crystal	space group	functional	elastic constant (C11) [GPa]	elastic constant (C12) [GPa]	elastic constant (C13) [GPa]	elastic constant (C33) [GPa]	elastic constant (C44) [GPa]	elastic constant (C66) [GPa]
PdNi4Ca2As3	P-4m2	DFT-r2SCAN	168	62.9	108	168	40.0	28.0